Crystal & System & Theory & Remark & log10 of the desorption prefactor of the molecularly adsorbed species in s⁻¹ at 400 °C & Decadic logarithm of the molecular desorption rate constant in s⁻¹ at 250 °C & Decadic logarithm of the molecular desorption rate constant in s⁻¹ at 550 °C \\
\hline
pristine W(110) & MoOF4 adsorbed on a full inhibitor layer of bis(dimethylamino)dimethylsilane (bound by SiMe2(NMe2)2 → SiC4H12N* + C2H6N*; 1.3 per nm²), 1.48 nm² cell & transition-state theory on r2SCAN+rVV10 & not checked against measurements; with estimated vibrations & 18.5 & 2.3 & 8.2 \\